At the r2SCAN level, CaRu2GeAs (I4mm) (+0.5% biaxial strain in the (100) plane) shows a density of states N(E) averaged over approximately EF ± 0.2 eV of 0.514 states/eV per atom, an energy relative to the unstrained structure of 0.553 meV atom⁻¹ and a mean in-plane stress (negative in compression) of 0.977 GPa.